OH-terminated amorphous SiO2 (4.1 OH nm⁻²), reaction O-H* + SiH3(NiPr2) → O-SiH2(NiPr2)* + H2 (first ligand exchange), computational cell spanning 1.45 nm^2 by rev-vdW-DF2//r2SCAN+rVV10 (remark: r2SCAN+rVV10 missed its lab check on barriers; one patch of a glass that a learned potential made) → activation energy from the adsorbed state 1.30 eV, relative energy of the TS (separated reactants = 0) 0.40 eV, activation barrier for the reverse reaction, starting from the adsorbed products 1.77 eV
reaction Ir(C2H4)2Cp(g) + 5/2 CH3CH2OH(g) → Ir(s) + 5/2 CH3CHO(g) + 9/2 C2H4(g) by ωB97M-V with measured sublimation enthalpies (remark: this method missed its lab check) → ΔH_rxn(298 K) 1.89 eV
clean Ru(0001) surface, reaction Ru(tmm)(CO)3 → Ru(tmm)(CO)3* (between the inhibitors; Ru(tmm)(CO)3 = tricarbonyl(trimethylenemethane)ruthenium) at a full inhibitor layer of trimethylamine (bound by NMe3 → C3H8N* + ½ H2; 3.2 per nm²), less one molecule per cell,, 1.57 nm² supercell, gas pressure 10 Pa by transition-state theory on r2SCAN+rVV10 (remark: not checked against measurements; from a constrained structure, not a true saddle; other bonds change too; the top may be a constrained point on the way into the layer; with estimated vibrations) → log10(r_net / s⁻¹) per site at 150 °C, competing reactions neglected 3.9, log10(r_net / s⁻¹) per site at 250 °C, competing reactions neglected 3.1, log10(r_net / s⁻¹) per site at 350 °C, competing reactions neglected 2.6
reaction MoCp(CO)2(NO)* → MoCp(CO)(NO)* + CO* on Mo(321) precovered with 1.8 (Cp) per nm², periodic surface cell of 1.67 square nanometres by harmonic transition-state theory on optB88-vdW//rev-vdW-DF2 (remark: the same calculation in rev-vdW-DF2 missed its lab check on clean surfaces' barriers; may be too fast, as any rise to the separated fragments isn't counted) → decadic logarithm of the reactive sticking coefficient at 300 °C in the absence of blocking by the layer 0.0
initially bare Si0.5Ge0.5(100), with buckled dimers (p(2×2)), after adsorbing 6.5 Br per nm², reaction 1/2 Br2(g) → Br(surface), 1.23 nm² cell by HSE06//r2SCAN+rVV10 (remark: r2SCAN+rVV10 missed its lab check on metals; one random arrangement of the alloy) → average ΔE of reaction over the coverage range from zero to the present coverage -1.99 eV, mean reaction energy between 4.9 nm⁻² and this coverage -1.93 eV
reaction CH* → C* + H* on Si-terminated C54-TiSi2(111) by rev-vdW-DF2 → dTS(C-H), breaking bond 1.61 Å, imaginary frequency of the transition state (magnitude, rigid slab) 1221 cm^-1, net QTAIM charge on the adsorbate in the transition state -2.22 e, ΔZPE‡ (forward) -0.15 eV
adsorbed SiH3F on Si-terminated Mo3Si(110) by RPBE//rev-vdW-DF2 (remark: the same calculation in rev-vdW-DF2 missed its lab check) → Ead (negative = bound) -0.99 eV, reaction energy to form it from the gases HF, SiH4 and H2 -1.97 eV
ZnO (P63mc) at a doping level of 1.2×10²¹ cm⁻³ (2.78% substitution of Zn by Ge), regularly spaced neutral dopants, constrained to the pristine r2SCAN cell, no SO coupling by r²SCAN (remark: the same calculation in HSE06 missed its lab check) → rigid-band blue shift of the absorption edge of the undoped host at the same electron density 1.891 eV, m*_opt (undoped host, rigid bands, same electron concentration) 0.566 m0, unscreened free-carrier plasma energy from rigid filling of the undoped host's conduction bands to the same electron concentration 2.39 eV